Simulation summary

Ti₂FeAuCo₂Al₂ (P4̄m2)
functional: DFT (PBEsol)
magnetic moment: 0.0 Bohr magnetons per atom